* aqueous [Zr(P2O7)(H2O)6], square antiprismatic, singlet, ligand bound by 2 phosphoryl O; ligand, in any protonation state: pyrophosphate: B3LYP-D4/C-PCM with 12 explicit outer waters average Zr–O(phosphoryl) bond length 2.077 Å, mean zirconium–oxygen distance for inner-sphere water ligands 2.285 Å, H-bond count with outer waters (solute as donor) 7, n_HB accepted from outer-shell waters 7